PBE+SOC gives a 2D sheet of Cl6GeZn (remark: doubtful: it includes the strain energy of another functional's geometry) an energy of formation of -0.96 eV per atom. PET-OMat-S (machine-learned potential) gives PbSi6Sn in #160 an energy of formation of 0.22 eV per atom. PBE predicts that 4H-SiC in P63mc (started as P63mc) has an energy of formation of -0.27 eV per atom. In the lab, SiC (P63mc) shows a formation enthalpy of -66.6 kJ/mol (4H). LAK predicts that Ba2O6SnTa in #123 (remark: doubtful: it includes the strain energy of another functional's geometry) has an energy of formation of -2.87 eV per atom. PBE gives Al3BN4 in Pm (remark: doubtful: it includes the strain energy of another functional's geometry) an energy of formation of -1.16 eV per atom. PBE+D3(BJ) gives MoS4W in #8 an energy of formation of -0.99 eV per atom. PET-OMat-S (machine-learned potential) gives Cd2Co3N2Ni3 in #47 an energy of formation of -0.04 eV per atom. PBEsol gives Al3Ga3Zr2 in #119 an energy of formation of -0.54 eV per atom. LDA predicts that 6R-CaGe2 in R-3m has an energy of formation of -0.53 eV per atom. PET-OMat-S+D3(BJ) (machine-learned potential) predicts that Al3Se2S in Cm has an energy of formation of -0.73 eV per atom. PBE predicts that InBiGe2P4 in I-4 has an energy of formation of 0.14 eV per atom. LAK predicts that CsF6RbZr in #156 (remark: doubtful: it includes the strain energy of another functional's geometry) has an energy of formation of -3.77 eV per atom. PET-MAD-S 1.6+D3(BJ) (machine-learned potential) gives InGa2N3 in Cm an energy of formation of -0.48 eV per atom. MACE-MPA-0 (machine-learned potential) predicts that a 2D sheet of Bi2Br2SnZr has an energy of formation of -0.49 eV per atom. revPBE predicts that GeN8Si4Ti in #216 (remark: doubtful: it includes the strain energy of another functional's geometry) has an energy of formation of -0.79 eV per atom. PBEsol gives BiP3Se2Te4 in #44 an energy of formation of 0.13 eV per atom. PBE gives RbAgGeF6 in P3m1 an energy of formation of -2.31 eV per atom. PET-OMAD-S (machine-learned potential) gives Hg4SSeTe2 in #156 an energy of formation of -0.14 eV per atom. PBEsol predicts that GeO8SiSn2 in #35 has an energy of formation of -1.99 eV per atom. PBEsol gives MoNa2O6Ti in #146 an energy of formation of -2.38 eV per atom. SevenNet-l3i5 (machine-learned potential) gives hexagonal YAlO3 in P63/mmc an energy of formation of -3.23 eV per atom. Experimentally, YAlO3 (perovskite, Pnma) has a formation enthalpy of -1813.4 kJ/mol, or -3.7589 eV/atom (298 K). PBE predicts that LuMnSi in Pnma has an energy of formation of -0.56 eV per atom. PBEsol gives CoMnCS in Pmn21 an energy of formation of -0.07 eV per atom. revPBE+D3(BJ) gives MgN2Sn in #160 an energy of formation of -0.41 eV per atom. rSCAN predicts that antiperovskite CInTi3 has an energy of formation of -0.67 eV per atom. RPBE gives As6Ga5Sb in #157 (remark: doubtful: it includes the strain energy of another functional's geometry) an energy of formation of -0.15 eV per atom. PBEsol predicts that ClNPt2 in #115 has an energy of formation of 0.28 eV per atom. RPBE predicts that CHf5N4 in #166 has an energy of formation of -1.60 eV per atom. PET-OMat-S (machine-learned potential) gives AlAsGaP in #8 an energy of formation of -0.46 eV per atom. PBE gives CdMn4O8 in #12 an energy of formation of -1.59 eV per atom. vdW-DF2 gives C4Si3V in #156 (remark: doubtful: it includes the strain energy of another functional's geometry) an energy of formation of -0.12 eV per atom. PBE+D3 gives CaO6PbSn2 in #121 an energy of formation of -1.73 eV per atom.